Calculated properties

At the rev-vdW-DF2 level, the band of the wag of NH2 bonded to N (mixed with the antisymmetric Mo-Cl stretch of Cl bonded to Mo; skeletal bend at Mo bonded to three Cl, N and O; one mode per cell) at the reacting site after the step O-MoCl4* + N2H4 → O-MoCl3(NHNH2)* + HCl (earlier: MoCl5 binds at O-H and loses Cl as HCl) on α-cristobalite SiO$_2$(101) surface with 4.9 single silanol groups per nm² (A$_{cell}$ = 1.6 nm²) (remark: not checked against measurements; the product may have lower forms) shows an infrared band strength per cell for out-of-plane polarisation of 5.5 km/mol.